At the r2SCAN meta-GGA level, In substituting for Hf in hafnon (hafnium silicate) shows a Bader charge of the In atom (defect charge -1) of 2.13 e.

At the r2SCAN meta-GGA level, In substituting for Ta in B-tantalum pentoxide shows a Bader charge of the In atom (defect charge 0) of 2.07 e and a Bader charge of the In atom (defect charge -2) of 2.07 e.

At the r²SCAN+rVV10 level, In substituting for Mo in 3R-molybdenum disulfide (remark: this charge state isn't settled) shows a Bader charge of the In atom (defect charge 0) of 1.36 e and a Bader charge of the In atom (defect charge -1) of 1.36 e.

According to r2SCAN meta-GGA, In on Si's site in Si2ON2 in Cmc21 has a Bader charge of the In atom (defect charge -1) of 1.79 e and a Bader charge of the In atom (defect charge -3) of 1.09 e.

At the r2SCAN meta-GGA level, In substituting for Zn in zinc selenide shows a Bader charge of the In atom (defect charge +1) of 1.18 e.

At the r²SCAN+rVV10 level, a top In atom (originally bonded to 5 O) carrying 1 hfac (the surface has 1 H on its O atoms) on bare bixbyite In2O3(111) (1.78 nm² cell) (remark: a state may be metastable) shows a Bader charge of the In atom of 1.97 e, a total Bader charge of the ligands of -0.85 e, an outward displacement of the In atom of 0.05 Å, a length of the In atom's shortest bond to the surface of 2.11 Å and a number of the In atom's remaining bonds to the surface of 5.

At the r²SCAN+rVV10 level, a neutral In atom on Al's site in pristine (11-20) facet of AlN (1.07 nm² cell) (remark: charges from the smooth valence density) shows a Bader charge of the In atom (in the top atomic layer) of 1.46 e, a Bader charge of the In atom (in the second atomic layer) of 1.51 e, a Bader charge of the In atom (in the third atomic layer) of 1.51 e, a Bader charge of the In atom (in the fourth atomic layer) of 1.52 e and a Bader charge of the In atom (in the fifth atomic layer) of 1.52 e.

At the r2SCAN meta-GGA level, In substituting for Ge in rutile germanium dioxide shows a Bader charge of the In atom (defect charge -1) of 2.07 e.

According to r²SCAN+rVV10, a neutral In atom on Ga's site in bare GaN(000-1)-2×2 surface with Ga adatoms (1.05 nm² cell) has a Bader charge of the In atom (in an adatom's place) of 1.24 e, a Bader charge of the In atom (in the second atomic layer) of 1.66 e, a Bader charge of the In atom (in the fourth atomic layer) of 1.58 e and a Bader charge of the In atom (in the sixth atomic layer) of 1.58 e.

At the r2SCAN meta-GGA level, In substituting for Ga in gallium nitride shows a Bader charge of the In atom (defect charge 0) of 1.59 e.

According to r2SCAN meta-GGA, In substituting for Zr in baddeleyite (zirconia) (remark: this charge state isn't settled) has a Bader charge of the In atom (defect charge +2) of 2.03 e and a Bader charge of the In atom (defect charge +1) of 2.03 e.

According to r2SCAN meta-GGA, In substituting for Si in alpha-silicon nitride (on the 6c site with 4 N neighbours at a mean 1.74 Å) has a Bader charge of the In atom (defect charge +1) of 1.72 e, a Bader charge of the In atom (defect charge -1) of 1.72 e and a Bader charge of the In atom (defect charge -3) of 0.70 e.

At the r²SCAN+rVV10 level, In on As's site in monoclinic As2Se3 in P21/c (on the 4e site with 3 Se neighbours at a mean 2.42 Å) shows a Bader charge of the In atom (defect charge 0) of 1.11 e, a Bader charge of the In atom (defect charge -1) of 0.87 e and a Bader charge of the In atom (defect charge -2) of 0.66 e.